orthorhombic KYZr2O6 [Amm2, orthorhombic] / r²SCAN / ΔHf: -3.46 eV/atom
monoclinic MnCr4O7 [Cc, monoclinic] / PBE+U / ΔHf: -2.02 eV/atom
rhombohedral In6GaSbAs6 [R3m, rhombohedral] / r²SCAN / ΔHf: -0.37 eV/atom
monoclinic In4PAs2Sb [Cm, monoclinic] / GGA-PBE (remark: doubtful: it includes the strain energy of another functional's geometry) / ΔHf: -0.17 eV/atom
trigonal HfZrGeO6 [P3m1, trigonal] / GGA-PBE / ΔHf: -2.54 eV/atom
cubic CuCl2 (copper dichloride) [Fm-3m, cubic] / DFT-LDA / ΔHf: -0.35 eV/atom [lab value: CuCl2 (C2/m): formation enthalpy = -52.3 kcal/mol, or -0.756 eV/atom (298 K)]
tetragonal Y2O2Se (yttrium oxyselenide) [I4/mmm, tetragonal] / PW91 (remark: doubtful: it includes the strain energy of another functional's geometry) / ΔHf: -3.15 eV/atom
hexagonal BaY2Zr [P-6m2, hexagonal] / TPSS (remark: doubtful: it includes the strain energy of another functional's geometry) / ΔHf: 0.24 eV/atom
cubic MoTl6 [Fm-3m, cubic] / GGA-PBEsol / ΔHf: 0.54 eV/atom
rock-salt GeC [Fm-3m] / AM05 (remark: doubtful: it includes the strain energy of another functional's geometry) / ΔHf: 1.18 eV/atom
monoclinic Fe2V3NiO8 [Cm, monoclinic] / PBE+U / ΔHf: -2.07 eV/atom
cementite (triiron carbide) / WC (remark: doubtful: it includes the strain energy of another functional's geometry) / ΔHf: 0.01 eV/atom [lab value: formation enthalpy = 5 kcal/mol, or 0.0542 eV/atom (298 K)]